Simulation summary

crystal  space group  method  plasma frequency [eV]  rms Fermi velocity [×10⁵ m/s]  resistivity times mean free path [×10⁻¹⁶ Ω m²]  lowest plasma frequency [eV]  highest plasma frequency [eV]  resistivity times mean free path along best axis [×10⁻¹⁶ Ω m²]
Li$_{5}$Au$_{5}$Ge$_{2}$  R$\bar{3}$m  r²SCAN  4.63  6.72  17.9  2.76  5.33  14.5
LaPd2B2C  I4/mmm  r²SCAN  4.75  6.04  13.5  4.09  5.05  11.6
HfPt9Ga2  P4/mmm  r²SCAN  3.51  3.51  15.5  3.45  3.54  15.0
Ca$_{2}$MgPd$_{3}$Al$_{4}$  P$\bar{4}$m2  r²SCAN  5.31  6.59  11.8  3.46  6.02  9.22